Simulation summary

When the band of the Si-O stretch of OH bonded to Si (mixed with the motion of the slab's own bonds; bend of OH bonded to Si; one mode per cell) at the reacting site before the step O-HfCl3* + NH3 → O-HfCl2(NH2)* + HCl (earlier: HfCl4 binds at O-H and loses Cl as HCl) on α-cristobalite SiO2(101) with 4.9 single silanols per nm² (1.6 nm² cell) is calculated with rev-vdW-DF2, the ⟨d⟩ of the stretching bonds is 1.633 Å. We ran rev-vdW-DF2 on dissociation of adsorbed cyclo[C(CHCH)CCCHCH] into cyclo[C(CHC)CCCHCH]* and H* on Ru(10-15) (remark: not checked against measurements) and found that its reaction energy E_rxn, non-interacting separate adsorbates is -0.24 eV. When the elementary step *AlI → *Al + *I on Mo(110) is calculated with rev-vdW-DF2 (remark: this method missed its lab check), the Ea from the adsorbed reactant is 0.01 eV and the transition-state energy referenced to the vapor-phase reactant is -3.20 eV. When the gas-phase dissociation Rh(EtCp)(C2H4)⁺ → Rh(EtCp) + C2H4⁺ is calculated with ωB97M-V//ωB97X-D3(BJ) (remark: not checked against measurements), the 0 K dissociation energy is 5.57 eV. We ran one-shot HSE06 on r2SCAN+rVV10 orbitals and geometries on a free-standing (01-12) film of 8 cation layers cut from α (corundum, R-3c) Al2O3 (indexed on a 4.8 × 4.8 × 13.0 Å cell, with 3 H2O taken up on each face per 24 Å² cell) (remark: not checked against measurements; some molecules are loosely bound and turn easily; sensitive to the arrangement of H) and found that its ionisation energy minus that of the adsorbate-free film (taken from the bulk valence band edge, mean of both sides) is -1.00 eV. We ran LAK on r2SCAN geometries on an O atom (bonded to 1 Ga and 2 Zn; 3.33 Å from the defect) at an O vacancy holding two H (charge +2; as one H on metal and a hydroxyl; the missing O was bonded to 2 In and 2 Ga; nearest metals Ga at 1.8 Å, In at 2.0 Å, Ga at 2.4 Å, In at 2.6 Å and In at 3.7 Å) in amorphous InGaZnO4 generated with a cooling rate of 270 K/ps (remark: such values missed their lab check; a learned potential made the glass) and found that its C_Q(¹⁷O) is 5.17 MHz. We ran PBE0-D3(BJ)//ωB97X-D3(BJ) on dissociative electron attachment to gas-phase SiFCl yielding SiF⁻ + Cl (remark: not checked against measurements) and found that its thermochemical threshold at 0 K is 3.65 eV. We ran LAK on r2SCAN geometries on an O atom (bonded to 4 Zn; 3.29 Å from the defect) at an O vacancy (charge 0; the missing O was bonded to 1 In, 1 Ga and 2 Zn; nearest metals Ga at 1.7 Å, Zn at 1.7 Å, Zn at 1.9 Å, In at 2.8 Å and Ga at 3.5 Å) in amorphous indium gallium zinc oxide with an atomic ratio of In:Ga:Zn = 1:3:6 (remark: such values missed their lab check; a learned potential made the glass) and found that its C_Q(¹⁷O) is 1.57 MHz.